We ran PBEsol on a neutral V(Au) center (8-fold site) in Au3BiGa4Sr2 (space group P-4m2, tetragonal) (30-atom cell) (remark: doubtful: it relaxed to a cell whose proportions differ from the given one's by over 8%) and found that its density of states within about 0.4 eV of the Fermi energy is 0.360 states/eV per atom.

When CoAl5 (space group I4/mcm) is calculated with optB86b-vdW, the density of states within about 0.4 eV of the Fermi energy is 0.329 states/eV per atom.

When BaMn2O5Sr (space group P4/mmm, tetragonal) is calculated with PBEsol (remark: not the ground state), the density of states within about 0.4 eV of the Fermi energy is 0.273 states/eV per atom, the spin polarization near EF is 30.59 % and the maximum site-projected spin moment is 3.191 μ_B.

When a neutral Sn-on-In antisite in Au2InSn3 (space group P-6m2) (36-atom cell) is calculated with HSE06, the density of states within about 0.4 eV of the Fermi energy is 0.382 states/eV per atom.

We ran r2SCAN+SOC on a 2D form of Hf2Te8TiZr and found that its density of states within about 0.4 eV of the Fermi energy is 0.310 states/eV per atom.

When BaSnCuSe3 (space group P21/m) is calculated with r2SCAN, the density of states within about 0.4 eV of the Fermi energy is 0.439 states/eV per atom.

We ran PBEsol on LaMn2BSi2 (space group P4/mmm) and found that its density of states within about 0.4 eV of the Fermi energy is 0.619 states/eV per atom, its spin polarization near EF is -15.70 % and its maximum site-projected spin moment is 0.512 μ_B.

We ran LDA on a neutral Cu(Sc) center (12-fold site) in Cu2Sc2Si3 (space group P21/m, monoclinic) (28-atom cell) and found that its density of states within about 0.4 eV of the Fermi energy is 0.263 states/eV per atom.